1. Sn2S3Te (P-3m1), -0.5% biaxial strain in the (0001) plane: HSE06+D3(BJ) computed smallest direct gap 1.218 eV, energy relative to the unstrained cell 0.535 meV/atom, mean in-plane stress, positive in tension -0.722 GPa
2. monoclinic Ag3NbS2TeSe (Cm, monoclinic), biaxially strained by +1% in the (001) plane: GGA-PBEsol lowest optical phonon at the zone centre (negative if imaginary) 45.25 cm⁻¹, mean electronic relative permittivity 6.185, long-wavelength refractive index (mean over directions) 2.487